Calculated properties

ωB97M-V/SMD//B3LYP-D4 predicts that the first transition state in the aqueous oxidation of the Al-P bond of Al(OH)2(H2O)-PH2 (a cluster model of AlP) by H2O2 (3 further explicit waters, etchant at 1 mol/L, multistep oxidation; at this point: H transfer) has a Al-P Wiberg bond order (bond to the leaving group) of 0.65, an intrinsic atomic orbital charge on the central Al of 1.40 e and an intrinsic atomic orbital charge on the leaving P of -0.15 e.
ωB97M-V/SMD//B3LYP-D4 gives the first intermediate in the cleavage of the Al–P bond of the AlP cluster model Al(OH)2(H2O)-PH2 by HBr in aqueous solution (3 further explicit waters, etchant at 1 mol/L, its parts already together, a path on which the metal first binds the new group; at this point: with the bond whole and no new group other than water on the metal) a Al-P Wiberg bond order (bond to the leaving group) of 0.30, an intrinsic atomic orbital charge on the central Al of 1.40 e and an intrinsic atomic orbital charge on the leaving P of 0.17 e.